Simulation summary

Calculations on the gas-phase reaction Co(MeCp)2 → Co(MeCp) + MeCp with PBE0-D3(BJ) (remark: a ground state's spin is unsure) yield a shortest Co-C distance to the leaving ligand in the reactant of 2.079 Å, a longest Co-C distance to the leaving ligand in the reactant of 2.129 Å, a total Wiberg-Mayer bond order to the leaving ligand of 1.23, a Bader charge on the leaving ligand in the reactant of -0.37 e and an electronic dissociation energy to unrelaxed fragments of 379 kJ/mol.